DFT results

Within HSE06 ΔSCF on r²SCAN+rVV10 geometries, a surface O atom (bonded to 2 H and Zn; donating 2 H bonds to O; 0.6 Å above the adsorbate-free surface's top heavy atom) beside reacted HCOOH (split into OH (on Zn) and CHO (on O and Zn)) on hydroxylated wurtzite ZnO(0001) (5.6 bridging OH/nm²) (at a coverage of 0.92/nm²) (remark: the slab has an unscreened polarization field; the slab's own field lowers the top's lines by roughly 0.2 eV against the substrate's; other products may be lower) is found to have a core-level O 1s binding energy (from the vacuum level of the adsorbate-free surface, calibrated to one measured line) of 536.26 eV and a core-level O 1s binding-energy shift (relative to the substrate's own line) of 3.15 eV. An O atom (bonded to H and C, and to Hf of the surface) of intact adsorbed MeOH on hydroxylated monoclinic HfO2(-111), with 2.3 terminal OH, 2.3 bridging OH and 2.3 H2O per nm² (coverage 0.76 per nm²) was studied in HSE06 ΔSCF on r²SCAN+rVV10 geometries (remark: its lab check passed, but had no case like this), where its core-level O 1s binding energy (from the vacuum level of the adsorbate-free surface, calibrated to one measured line) equals 538.69 eV and its core-level O 1s binding-energy shift (relative to the substrate's own line) equals 3.96 eV. Within HSE06 ΔSCF on r²SCAN+rVV10 geometries, a surface O atom (bonded to H and 3 La; 0.4 Å above the adsorbate-free surface's top heavy atom) beside reacted acetylacetone (enol) (split into C5H7O2 (on La) and H (on O)) on bare hexagonal La2O3(0001) (coverage 0.83 per nm²) (remark: its lab check passed, but had no case like this; other products may be lower; a little less sure, as it converged slowly) is found to have a core-level O 1s binding energy (from the vacuum level of the adsorbate-free surface, calibrated to one measured line) of 535.84 eV. Within PBEsol ΔSCF on r²SCAN+rVV10 geometries, an O atom (in C5HCuF6O2; bonded to C and Cu; one of 2 alike) of the adsorbed product of the step Si-H* + Cu(hfac)2 → Si-Cu(hfac)* + Hhfac on Si(100)-(2×1) with two H atoms per dimer, one at each end (at a coverage of 0.85/nm²) (remark: its lab check passed, but had no case like this; the product may have lower forms; less sure, as electrons probably drifted into a level that the hole pulls down) is found to have a core-level O 1s binding energy (from the vacuum level of the adsorbate-free surface, calibrated to one measured line) of 536.37 eV. A surface O atom (bonded to 2 Ru, and to Si of the adsorbate; 0.6 Å above the adsorbate-free surface's top heavy atom) beside reacted SiMeCl3 (split into CH3ClSi (on O and Ru) and 2 × Cl (on Ru)) on Ru(0001) with a quarter monolayer of atomic oxygen adsorbed at hcp hollows in a (2×2) arrangement (at a coverage of 0.99/nm²) was studied in RPBE ΔSCF on r²SCAN+rVV10 geometries (remark: its lab check passed, but had no case like this; other products may be lower), where its core-level O 1s binding energy (from the Fermi level, calibrated to one measured line) equals 529.96 eV. Within r²SCAN ΔSCF on r²SCAN+rVV10 geometries, a surface O atom (bonded to H and Al, and to Zr of the adsorbate; donating an H bond to O; level with the adsorbate-free surface's top heavy atom; one of 3 alike) beside intact adsorbed ZrCl4 on AlN(0001), with OH on three in four of the top Al atoms and H2O on the rest (coverage 1.00 per nm²) (remark: its lab check passed, but had no case like this; the slab has an unscreened polarization field; the surface is metastable, as it has a lower form; partly dissociated, with a bond stretched by over 18%; the slab's own field lowers the top's lines by roughly 0.55 eV against the substrate's; a bond of the surface opens) is found to have a core-level O 1s binding energy (from the vacuum level of the adsorbate-free surface, calibrated to one measured line) of 536.49 eV. Within PBEsol ΔSCF on r²SCAN+rVV10 geometries, an O atom (in ClMoO2; bonded to Mo) of reacted MoO2Cl2 (split into ClMoO2 (on O and Ti) and Cl (on Ti)) on TiO2(110) (rutile, clean surface) (at a coverage of 0.87/nm²) (remark: its lab check passed, but had no case like this; other products may be lower) is found to have a core-level O 1s binding energy (from the vacuum level of the adsorbate-free surface, calibrated to one measured line) of 537.10 eV and a core-level O 1s binding-energy shift (relative to the substrate's own line) of 0.98 eV. A surface O atom (bonded to W of the adsorbate; 4.6 Å above the adsorbate-free surface's top heavy atom) beside reacted WCl6 (split into Cl5OW (with O from the slab, on Al) and Cl (on Al)) on bare α-Al2O3(0001) (coverage 0.73 per nm²) was studied in PBEsol ΔSCF on r²SCAN+rVV10 geometries (remark: its lab check passed, but had no case like this; other products may be lower; less sure, as electrons probably drifted into a level that the hole pulls down), where its core-level O 1s binding energy (from the vacuum level of the adsorbate-free surface, calibrated to one measured line) equals 537.03 eV and its core-level O 1s binding-energy shift (relative to the substrate's own line) equals 1.56 eV. A surface O atom (bonded to H and 2 Zr, and to Al of the adsorbate; level with the adsorbate-free surface's top heavy atom) beside the adsorbed product of the step O-H* + AlMe2(OiPr) → O-AlMe(OiPr)* + CH4 on hydroxylated monoclinic ZrO2(001) surface (7.5 bridging OH/nm²) (at a coverage of 0.93/nm²) was studied in HSE06 ΔSCF on r²SCAN+rVV10 geometries (remark: its lab check passed, but had no case like this; the product may have lower forms), where its core-level O 1s binding energy (from the vacuum level of the adsorbate-free surface, calibrated to one measured line) equals 536.92 eV and its core-level O 1s binding-energy shift (relative to the substrate's own line) equals 1.87 eV. Within PBEsol ΔSCF on r²SCAN+rVV10 geometries, a surface O atom (bonded to Si, and to Al of the adsorbate; 0.4 Å below the adsorbate-free surface's top heavy atom) beside the adsorbed product of the step O-AlEt2* → O-AlHEt* + CH2=CH2 (earlier: AlEt3 monomer binds at O-H and loses Et as C2H6) on SiO2(101) (α-cristobalite, single SiOH: 4.9 nm⁻²) (at a coverage of 0.61/nm²) (remark: its lab check passed, but had no case like this; the product may have lower forms) is found to have a core-level O 1s binding energy (from the vacuum level of the adsorbate-free surface, calibrated to one measured line) of 536.67 eV and a core-level O 1s binding-energy shift (relative to the substrate's own line) of -1.27 eV. Within r²SCAN ΔSCF on r²SCAN+rVV10 geometries, a surface O atom (bonded to 2 Ga, and to Zn of the adsorbate; 0.1 Å below the adsorbate-free surface's top heavy atom) beside reacted ZnEt2 (split into C2H5Zn (on Ga and O) and C2H5 (on Ga)) on clean (010) surface of β-Ga2O3 (at a coverage of 0.73/nm²) (remark: its lab check passed, but had no case like this; the surface is metastable, as it has a lower form; other products may be lower) is found to have a core-level O 1s binding energy (from the vacuum level of the adsorbate-free surface, calibrated to one measured line) of 536.47 eV, a core-level O 1s binding-energy shift (relative to the substrate's own line) of 0.13 eV, an initial-state part of the O 1s shift (relative to the substrate's own line) of 0.28 eV and a final-state (screening) part of the O 1s shift (relative to the substrate's own line) of -0.15 eV. Within r²SCAN ΔSCF on r²SCAN+rVV10 geometries, an O atom (in C5MoO5; bonded to C and Mo) of reacted Mo(CO)6 (split into C5MoO5 (on Ni) and CO (on Ni)) on bare (111)-oriented nickel surface (at a coverage of 1.20/nm²) (remark: its lab check passed, but had no case like this; other products may be lower) is found to have a core-level O 1s binding energy (from the Fermi level, calibrated to one measured line) of 531.07 eV. Within r²SCAN ΔSCF on r²SCAN+rVV10 geometries, a surface O atom (bonded to 2 Sn, and to Hf of the adsorbate; 0.1 Å above the adsorbate-free surface's top heavy atom) beside reacted HfCp(NMe2)3 (split into C9H17HfN2 (on O) and C2H6N (on Sn)) on SnO2(110) (rutile, clean surface) (at a coverage of 0.78/nm²) (remark: its lab check passed, but had no case like this; other products may be lower) is found to have a core-level O 1s binding energy (from the vacuum level of the adsorbate-free surface, calibrated to one measured line) of 536.74 eV, a core-level O 1s binding-energy shift (relative to the substrate's own line) of -0.20 eV, an initial-state part of the O 1s shift (relative to the substrate's own line) of -0.07 eV and a final-state (screening) part of the O 1s shift (relative to the substrate's own line) of -0.13 eV. Within r²SCAN ΔSCF on r²SCAN+rVV10 geometries, a surface O atom (bonded to H, and to Hf of the adsorbate; accepting an H bond from O, donating an H bond to O; 1.5 Å below the adsorbate-free surface's top heavy atom) beside the adsorbed product of the step O-H* + O-Hf(NMe2)3* → (O)2Hf(NMe2)2* + HNMe2 (earlier: Hf(NMe2)4 binds at O-H and loses NMe2 as HNMe2) on amorphous InGaZnO4 with 6.9 OH per nm² (coverage 0.86 per nm²) (remark: its lab check passed, but had no case like this; one small patch, and a learned potential made the glass; the surface is metastable, as it has a lower form; the product may have lower forms) is found to have a core-level O 1s binding energy (from the vacuum level of the adsorbate-free surface, calibrated to one measured line) of 535.22 eV, a core-level O 1s binding-energy shift (relative to the substrate's own line) of 0.67 eV, an initial-state part of the O 1s shift (relative to the substrate's own line) of -0.29 eV and a final-state (screening) part of the O 1s shift (relative to the substrate's own line) of 0.96 eV. An O atom (in Cl2MoO; bonded to Mo, and to Rh of the surface) of reacted MoOCl4 (split into Cl2MoO (on Rh) and 2 × Cl (on Rh)) on bare (111)-oriented rhodium surface (at a coverage of 1.01/nm²) was studied in r²SCAN ΔSCF on r²SCAN+rVV10 geometries (remark: its lab check passed, but had no case like this; other products may be lower), where its core-level O 1s binding energy (from the Fermi level, calibrated to one measured line) equals 530.25 eV.